DFT results

Ti3CS [Cmcm] by DFT (r2SCAN) -> lowest plasmon energy 11.78 eV, width of the hyperbolic region 0.00 eV
Bi2MnTeO8 [C2/m, monoclinic] by r2SCAN+U -> net magnetic moment μ 0.00 μB per atom
Cu2CdSnSe3S [Cm, monoclinic] by DFT (r2SCAN) -> RMS atomic displacement (Sn, a axis, 298 K) 0.103 Å, r.m.s. amplitude of vibration of tin parallel to the b axis at 298 K 0.102 Å, 298 K rms displacement ⟨u_c²⟩^(1/2) of tin atoms 0.099 Å, RMS atomic displacement (Se, a axis, 298 K) 0.111 Å, r.m.s. amplitude of vibration of selenium parallel to the b axis at 298 K 0.107 Å, 298 K rms displacement ⟨u_c²⟩^(1/2) of selenium atoms 0.109 Å
Pt4GaSb (platinum gallium antimonide) [P4/mmm, tetragonal] by DFT (r2SCAN) -> EFG V_zz (Pt) 17.7 ×10²¹ V/m², EFG asymmetry (Pt) 0.42
Np2H2I3Cl [P3m1] by r2SCAN+rVV10 shifted to the HSE06 gap -> calculated onset–gap separation (E_onset − E_gap) 0.06 eV
Ba4Sb6O19 [I23], Nd on Ba's site, in the growth that favours it most by r2SCAN with HSE06 band edges (remark: further charges may be stable) -> formation energy ΔE_f with the Fermi level at the center of the bandgap 0.56 eV
MgHf2O5 (magnesium hafnium oxide) [Cmcm, orthorhombic], fluorine at the oxygen position (FO), Wyckoff site 8f, x = 0, y = 0.05, z = 0.11, optimal growth conditions for forming this defect by r2SCAN with HSE06 band edges -> formation energy ΔE_f with the Fermi level at the center of the bandgap -0.79 eV
Sn5TeSe4 [C2/m] by r2SCAN + spin-orbit coupling (remark: The undoped crystal's own electrons and holes change the coefficient by 10 μV/K or more up to 10¹⁸ per cm³ at 300 K, up to 10¹⁹ at 600 K and up to 10²⁰ at 900 K, and the second set's often at heavier doping and lower temperature too. Those values, of which some even have their sign reversed, hang on the gap, and on giving electrons and holes the same relaxation time. r2SCAN usually makes a gap too narrow. HSE06 gives these bands a gap of 0.14 eV) -> intrinsic thermopower along the third most conductive direction at 600 K -35 μV K⁻¹
Ti0.7Ga0.3O1.85 on top of Ge by DFT (r2SCAN) (remark: a learned potential made the glass; this method failed its lab check) -> insulator density 3.751 g/cm³, high-frequency dielectric constant of the insulator 4.312
ZrVFe intermetallic [Imma, orthorhombic] by r2SCAN + spin-orbit coupling -> vanadium orbital moment m_orb for S ∥ a -0.029 μ_B, iron orbital moment m_orb for S ∥ a 0.043 μ_B, Zr orbital moment for magnetization along the c axis -0.005 μ_B, Fe orbital moment for magnetization along the c axis 0.044 μ_B
NaCoPO4 [P21/c], at 300 K by r2SCAN+U -> phonon frequency at which cumulative κ_lat reaches 90% of the total 123 1/cm
MgHg2Br6 (magnesium mercury bromide) [C2/m, monoclinic] by r2SCAN+rVV10 -> absolute value of eQV_zz/h at the mercury nucleus 353 MHz, highest nuclear quadrupole resonance frequency of mercury 178 MHz